Computed values

VTiCrSe4 (space group #8) / r²SCAN (remark: without LO-TO splitting) / highest optical phonon frequency at Γ 302 1/cm
SnPd2O6 (space group #12) / r²SCAN+rVV10 (remark: without LO-TO splitting) / highest optical phonon frequency at Γ 590 1/cm